Calculated properties

Crystal	Case	Theory	Remark	Result
InGaZnO<sub>4</sub> (amorphous, bare surface)	surface Ga atom (bonded to 4 O, and to S of the adsorbate; 1.7 Å below the adsorbate-free surface's top heavy atom) beside intact adsorbed EtSH, 0.86 nm⁻² coverage	r2SCAN ΔSCF on r2SCAN+rVV10 geometries	its lab check passed, but had no case like this; one small patch, and a learned potential made the glass; at best metastable, as a reacted form is lower	Ga 2p3/2 binding energy shift relative to the substrate peak -0.22 eV; initial-state part of BE(Ga 2p3/2) − BE(substrate Ga 2p3/2) -0.35 eV; final-state component of the Ga 2p3/2 CLS (referenced to the substrate line) 0.13 eV
GaN(0001) with 75% F coverage relative to the top-layer Ga sites	surface Ga atom (bonded to 3 N and F; 1.8 Å below the surface's top heavy atom; one of 6 alike)	r2SCAN ΔSCF on r2SCAN+rVV10 geometries	its lab check passed, but had no case like this; the slab has an unscreened polarization field; the slab's own field lowers the top's lines by roughly 0.2 eV against the substrate's	Ga 2p3/2 binding energy shift relative to the substrate peak 0.44 eV; initial-state part of BE(Ga 2p3/2) − BE(substrate Ga 2p3/2) 0.00 eV
GaAs(100)-(2×2), ending in As-S pairs	surface Ga atom (bonded to 3 As and S; 1.5 Å below the surface's top heavy atom; one of 8 alike)	PBEsol ΔSCF on r2SCAN+rVV10 geometries	its lab check passed, but had no case like this	Ga 2p3/2 binding energy shift relative to the substrate peak 0.15 eV
(101) face of alpha-cristobalite SiO<sub>2</sub> carrying 4.9 hydroxyls per square nanometre as single silanols	Ga atom (in C2H8GaHfO3; bonded to 2 O and 2 C) of the adsorbed product of the step Hf-O-H* + GaMe3 → Hf-O-GaMe2* + CH4 (earlier: HfCl4 binds at O-H and loses Cl as HCl, then H2O replaces the grafted group's Cl with OH, releasing HCl (three times)), 0.61 nm⁻² coverage	PBEsol ΔSCF on r2SCAN+rVV10 geometries	not checked against measurements; the product may have lower forms	ΔE<sub>B</sub>(Ga 2p3/2) with Ga bonded to 3 C in gas-phase GaMe3 as zero -0.34 eV